Computed values

Q: What does HSE06 give for Pd on Hf's site in monoclinic HfO2 [P21/c] (charge +2, spin 1, about C1 symmetry, nucleus: O with 3 Hf at 2.06 to 2.12 Å, 4.68 Å from the atom with the most spin)?
A: The net p spin on the atom (in its PAW sphere) is 0.081 electrons.